- tetragonal InSn3Te4 in P4/mmm, Ga substituting for Sn (site 1 of 2), sublattice concentration 1/12: PBEsol mean density of states in a window of roughly ±0.4 eV centred on EF 0.306 states/eV per atom
- SnGe3 in Imm2, (010) surface, 6.8 Å film, hydrogen-capped: HSE06 electron affinity 4.10 eV